## free-standing (100) slab of tetragonal (P42/nmc) HfO$_2$ with 8 cation layers, hkl in the 3.6 × 3.6 × 5.2 Å cell setting, NH-for-O substitution at 1 per 37 Å² on each face
r2SCAN+rVV10 results
remark: not checked against measurements; the film left that phase as it relaxed, and what it became depends on the search
excess energy per surface area (mean of both faces, relative to the crystal and free NH3 and H2O at 0 K): 2.159 J/m²
energy relative to the bulk monoclinic (P21/c) phase and free NH3 and H2O at 0 K: 747.1 meV per cation

## unsupported 8-cation-layer (011) slab cleaved from ferroelectric o-ZrO$_2$ (Pca21), polar axis along c, 1×2 cell, OH⁻ added to the positive face and H⁺ to the negative face, 3 of each per 76 Å² cell
r2SCAN on r2SCAN+rVV10 geometries results
remark: not checked against measurements; includes the effect of the field from its faces' net charge; it may have no barrier to the lower form; only metastable
excess energy per surface area (mean of both faces, relative to the crystal and free H2O at 0 K): 0.934 J/m²
energy relative to the bulk monoclinic (P21/c) phase and free H2O at 0 K: 325.6 meV per cation

## unsupported 6-cation-layer (111) slab cleaved from ferroelectric o-Hf$_{0.5}$Zr$_{0.5}$O$_2$ (Pca21), adsorbate-free, polar along c, Hf and Zr ordered in alternate layers
r2SCAN on r2SCAN+rVV10 geometries results
remark: not checked against measurements; includes the effect of the field from its faces' net charge
excess energy per surface area (mean of both faces, relative to the crystal): 1.443 J/m²
energy relative to the bulk monoclinic (P21/c) phase: 395.3 meV per cation